Computed values

Q: What does r²SCAN give for ZrCuAgAl in F-43m?
A: The electrons per atom (filled shells, Zr 4d) is 3.3, the band centre from the Fermi level (filled shells, Zr 4d) is -2.76 eV, the electrons per atom (filled shells, Cu 3d) is 9.7, the band centre from the Fermi level (filled shells, Cu 3d) is -3.65 eV, the electrons per atom (filled shells, Ag 4d) is 9.7 and the band centre from the Fermi level (filled shells, Ag 4d) is -6.23 eV.